DFT results

Compound & Case & Method & Remark & ¹⁷O isotropic hyperfine coupling constant [MHz] & Principal ¹⁷O hyperfine coupling constant of smallest magnitude [MHz] & ¹⁷O hyperfine tensor eigenvalue of second-largest magnitude [MHz] & Principal value of A(¹⁷O) with the largest magnitude [MHz] \\
\hline
a-InGaZnO$_{4}$ at a low density of 5.24 g/cm³ & O atom (neighbours Ga at 1.84 Å (which has 4 O), Zn at 1.86 Å (3 O), In at 2.17 Å (4 O); 2.33 Å from the defect) at an O vacancy (charge +1; the missing O was bonded to 1 In and 3 Zn; nearest metals In at 1.9 Å, Zn at 2.3 Å, Zn at 2.3 Å, Zn at 2.5 Å and Ga at 3.8 Å) & HSE06 on r²SCAN geometries & not checked against measurements; a learned potential made the glass; this form is never the stable one in HSE06 & -86.0 & -76.0 & -76.0 & -105 \\
a-GaZnO (Ga:Zn = 5:1) & O atom (neighbours Ga at 1.86 Å (which has 5 O), Zn at 1.89 Å (3 O), Zn at 1.99 Å (4 O), Zn at 2.40 Å (4 O); 2.38 Å from the defect) at an O vacancy holding two H (charge +1; as two H on metals; the missing O was bonded to 2 Ga and 2 Zn; nearest metals Ga at 2.0 Å, Zn at 2.0 Å, Zn at 2.3 Å, Ga at 2.4 Å and Ga at 3.3 Å) & DFT (r2SCAN) & a learned potential made the glass; this form is never the stable one in HSE06 & -35.0 & -2.0 & -3.0 & -100 \\
a-GaZnO (Ga:Zn = 1:1) & O atom (neighbours Ga at 1.83 Å (which has 3 O), Ga at 1.84 Å (4 O), Zn at 2.00 Å (4 O); 3.09 Å from the defect) at an O vacancy (charge +1; the missing O was bonded to 2 Ga and 1 Zn; nearest metals Ga at 1.8 Å, Ga at 1.9 Å, Zn at 2.6 Å, Ga at 3.5 Å and Ga at 3.8 Å) & HSE06 on r²SCAN geometries & not checked against measurements; a learned potential made the glass; this form is never the stable one in HSE06 & -26.9 & -18.4 & -18.8 & -43.3 \\